Calculated properties

At the r2SCAN level, Eu2H2ICl (space group P4/nmm) shows an enthalpy of formation of -1.5 eV per atom.